reaction Co(iPr-amd)2(g) + Al(CH3CH(CH2)CH3)3(g) → CoAl(s) + 3 CH3C(CH2)CH3(g) + 10/3 CH3CCH(g) + 2 CH3CN(g) + 2 HCN(g) + 47/6 H2(g), iPr-amd: N,N'-diisopropylacetamidinate / ωB97M-V with measured sublimation enthalpies and rev-vdW-DF2's formation energy of the solid (remark: this method missed its lab check) / ΔH_rxn(298 K) 13.44 eV
reaction MoI₄(g) + 4/3 SiH₃CH₃(g) → Mo(s) + 4/3 SiI₃CH₃(g) + 2 H₂(g) / CCSD(T) with measured sublimation enthalpies / ΔH_rxn(298 K) -2.82 eV
the reaction RuF5(g) + 5/2 SiH(CH3)3(g) → Ru(s) + 5/2 SiF(CH3)3(g) + 5/2 HF(g) / CCSD(T) with measured sublimation enthalpies / ΔH_rxn(298 K) -9.77 eV
reaction 7 AlH3(N(CH3)3)(g) + TiI4(g) → Al3Ti(s) + 4 AlH2I(g) + 7 N(CH3)3(g) + 13/2 H2(g) / ωB97M-V with measured sublimation enthalpies and rev-vdW-DF2's formation energy of the solid (remark: this method missed its lab check) / ΔH_rxn(298 K) 1.97 eV
the reaction 2 Ru(Me-amd)2(CO)2(g) + 3 SiH2I2(g) → Ru2Si3(s) + 4 CH3NCCH2(g) + 4 HCN(g) + 4 CO(g) + 9 H2(g) + 3 I2(g), Me-amd: N,N'-dimethylacetamidinate / CCSD(T) with measured sublimation enthalpies and rev-vdW-DF2's formation energy of the solid / ΔH_rxn(298 K) 14.78 eV
reaction 8 Al(CH3CH(CH2)CH3)3(g) + TaI5(g) → Al3Ta(s) + 5 Al(CH3CH(CH2)CH3)2I(g) + 14 CH3C(CH2)CH3(g) + 7 H2(g) / CCSD(T) with measured sublimation enthalpies and rev-vdW-DF2's formation energy of the solid / ΔH_rxn(298 K) 4.89 eV
reaction Ni(dmap)2(g) + 2 SiH2I2(g) → NiSi2(s) + 2 CH3N(CH3)CH2C(CH3)O(g) + H2(g) + 4 HI(g), dmap: 1-dimethylamino-2-propoxide / ωB97M(2) with measured sublimation enthalpies and rev-vdW-DF2's formation energy of the solid (remark: the same calculation in ωB97M-V missed its lab check) / ΔH_rxn(298 K) 2.83 eV
reaction 1/2 [RhCl(CO)2]2(g) + 1/2 HCOOH(g) → Rh(s) + 1/2 CO2(g) + 2 CO(g) + HCl(g) / ωB97M(2) with measured sublimation enthalpies (remark: the same calculation in ωB97M-V missed its lab check) / ΔH_rxn(298 K) 1.01 eV
reaction 3/2 [RhCl(CO)2]2(g) + 11/2 SiH4(g) → Rh3Si4(s) + 3/2 SiCl2(g) + 6 CO(g) + 11 H2(g) / CCSD(T) with measured sublimation enthalpies and rev-vdW-DF2's formation energy of the solid / ΔH_rxn(298 K) -3.45 eV
the reaction RuCl2(CO)3(g) + 4 Al(CH3)3(g) → RuAl2(s) + 2 Al(CH3)2Cl(g) + 3 CO(g) + 8 CH3(g) / ωB97M-V with measured sublimation enthalpies and rev-vdW-DF2's formation energy of the solid (remark: this method missed its lab check) / ΔH_rxn(298 K) 10.24 eV
reaction MoCl5(g) + 9 SiH3Cl(g) → MoSi2(s) + 7 SiCl2(g) + 27/2 H2(g) / ωB97M(2) with measured sublimation enthalpies and rev-vdW-DF2's formation energy of the solid (remark: the same calculation in ωB97M-V missed its lab check) / ΔH_rxn(298 K) 4.02 eV
reaction 5 TaF5(g) + 37/4 SiCl4(g) + 37/2 H2(g) → Ta5Si3(s) + 25/4 SiF4(g) + 37 HCl(g) / ωB97M(2) with measured sublimation enthalpies and rev-vdW-DF2's formation energy of the solid (remark: the same calculation in ωB97M-V missed its lab check) / ΔH_rxn(298 K) 16.51 eV
reaction WBr5(g) + 9 SiH3Cl(g) → WSi2(s) + 5/2 SiBr2(g) + 9/2 SiCl2(g) + 27/2 H2(g) / ωB97M-V with measured sublimation enthalpies and rev-vdW-DF2's formation energy of the solid (remark: this method missed its lab check) / ΔH_rxn(298 K) 4.53 eV
reaction IrCp(CO)2(g) + 1/2 CH3CH2OH(g) → Ir(s) + CpH(g) + 1/2 CH3CHO(g) + 2 CO(g) / ωB97M-V with measured sublimation enthalpies (remark: this method missed its lab check) / ΔH_rxn(298 K) 1.08 eV
reaction Ir(C2H4)2Cp(g) + 4 AlH(CH3)2(g) → IrAl(s) + AlCp(g) + 2 Al(CH3)3(g) + 2 C2H4(g) + H2(g) + 2 CH4(g) / CCSD(T) with measured sublimation enthalpies and rev-vdW-DF2's formation energy of the solid / ΔH_rxn(298 K) -3.76 eV
reaction Nb(N(CH3)2)5(g) + 2 SiH4(g) → NbSi2(s) + 5 CH3NCH2(g) + 13/2 H2(g) / CCSD(T) with measured sublimation enthalpies and rev-vdW-DF2's formation energy of the solid / ΔH_rxn(298 K) 3.25 eV